Simulation summary

We ran WC on GaIn2Te3 [P-3m1] and found that its density of electronic states g(E) within roughly 0.4 eV on either side of the Fermi level is 0.449 states/eV per atom.
When Zr substituting for Hf (site 1 of 3) in Hf5TiN6 [P4/mmm] (10% Zr) is calculated with DFT-PBEsol, the density of electronic states g(E) within roughly 0.4 eV on either side of the Fermi level is 0.329 states/eV per atom.
When Sn2Si3C4Ge [P3m1] is calculated with PBE+D3, the density of electronic states g(E) within roughly 0.4 eV on either side of the Fermi level is 0.098 states/eV per atom.
We ran optB88-vdW on a substitutional Ti impurity at the W site (next to 2 Ge and 8 Si) in MoW2Ge2Si4 [Fmm2] (1-in-6 replacement) and found that its density of electronic states g(E) within roughly 0.4 eV on either side of the Fermi level is 0.245 states/eV per atom.
We ran TPSS on a substitutional Mg impurity at the Sn site in Si2GeSn [P3m1] (doped with 11.1% magnesium) and found that its density of electronic states g(E) within roughly 0.4 eV on either side of the Fermi level is 0.123 states/eV per atom.
When a substitutional Al impurity at the Pb site in PbGe [F-43m] (doped with 6.25% aluminum) is calculated with DFT (LDA), the density of electronic states g(E) within roughly 0.4 eV on either side of the Fermi level is 0.137 states/eV per atom.
We ran DFT-PBE on L12 PtNi3 [Pm-3m] (remark: doubtful: the average over energy may be far from the value at the Fermi level itself, and can even change the other way) and found that its density of electronic states g(E) within roughly 0.4 eV on either side of the Fermi level is 1.517 states/eV per atom.
We ran vdW-DF-cx on a neutral Se vacancy defect (next to 3 Ta) in MoTaS2Se2 [P3m1] (24 atoms/cell) (remark: doubtful) and found that its density of electronic states g(E) within roughly 0.4 eV on either side of the Fermi level is 0.226 states/eV per atom.
When a substitutional Si impurity at the Ga site in AlGaNAs [Pmm2] (doped with 25% silicon) is calculated with AM05, the density of electronic states g(E) within roughly 0.4 eV on either side of the Fermi level is 0.146 states/eV per atom.
We ran DFT-PBEsol on Nb2Ta3Ti2C7 [R3m] and found that its density of electronic states g(E) within roughly 0.4 eV on either side of the Fermi level is 0.312 states/eV per atom.
When neutral Ni on the Al site (next to 6 Al, 2 Rh and 6 Ru) in Al4NiRhRu2 [Pmm2] (32 atoms/cell) is calculated with DFT-r2SCAN, the density of electronic states g(E) within roughly 0.4 eV on either side of the Fermi level is 0.329 states/eV per atom.
We ran vdW-DF on a neutral Y vacancy defect in YC6 [P6_3/mmc] (42 atoms/cell) and found that its density of electronic states g(E) within roughly 0.4 eV on either side of the Fermi level is 0.209 states/eV per atom.
When a substitutional Sb impurity at the Pb site in PbTiS2Se2 [P3m1] (1-in-4 replacement) is calculated with rev-vdW-DF2, the density of electronic states g(E) within roughly 0.4 eV on either side of the Fermi level is 0.415 states/eV per atom.
When B2 RuHf [Pm-3m] is calculated with WC, the density of electronic states g(E) within roughly 0.4 eV on either side of the Fermi level is 0.281 states/eV per atom.
When a substitutional Al impurity at the Ge site in Hf3Ge2 [P4/mbm] (1-in-12 replacement) is calculated with DFT-PBE, the density of electronic states g(E) within roughly 0.4 eV on either side of the Fermi level is 0.650 states/eV per atom.
We ran DFT-PBE on IrRuMo2O8 [Cmmm] (remark: doubtful: the average over energy may be far from the value at the Fermi level itself, and can even change the other way) and found that its density of electronic states g(E) within roughly 0.4 eV on either side of the Fermi level is 0.465 states/eV per atom.
We ran rev-vdW-DF2 on a substitutional Sb impurity at the Ta site (site 2 of 3) in VTaN2 [P-6] (doped with 16.7% antimony) and found that its density of electronic states g(E) within roughly 0.4 eV on either side of the Fermi level is 0.262 states/eV per atom.
When a neutral C interstitial defect in Cu2Ni [Immm] (27 atoms/cell) is calculated with DFT (LDA) (remark: doubtful), the density of electronic states g(E) within roughly 0.4 eV on either side of the Fermi level is 0.700 states/eV per atom.
We ran DFT-PBEsol on L21 AlAu2Mn and found that its density of electronic states g(E) within roughly 0.4 eV on either side of the Fermi level is 0.389 states/eV per atom, its DOS spin polarization near EF is -26.67 % and its maximum site-projected spin moment is 3.950 μ_B.
We ran MS2 on Pt substituting for Ni in RuNiAl2 [Fm-3m] (1 in 8) and found that its density of electronic states g(E) within roughly 0.4 eV on either side of the Fermi level is 0.339 states/eV per atom.
When neutral Ca on the Sb site in Mn2CaSb2 [P-3m1] (-2.4% biaxial strain in the (0001) plane of the ordered structure, 30-atom supercell) is calculated with DFT-r2SCAN (remark: doubtful), the density of electronic states g(E) within roughly 0.4 eV on either side of the Fermi level is 0.370 states/eV per atom and the DOS spin polarization near EF is 12.96 %.
We ran DFT-PBE on Ga substituting for Sn (8-fold site) in Ba5Sn3 [Fmmm] (1 in 12) and found that its density of electronic states g(E) within roughly 0.4 eV on either side of the Fermi level is 0.682 states/eV per atom.
We ran DFT-r2SCAN on BeCo [Pm-3m] and found that its density of electronic states g(E) within roughly 0.4 eV on either side of the Fermi level is 0.813 states/eV per atom, its DOS spin polarization near EF is -58.78 % and its maximum site-projected spin moment is 0.504 μ_B.
When WZrPdS6 [Cm] is calculated with r²SCAN+rVV10, the density of electronic states g(E) within roughly 0.4 eV on either side of the Fermi level is 0.183 states/eV per atom.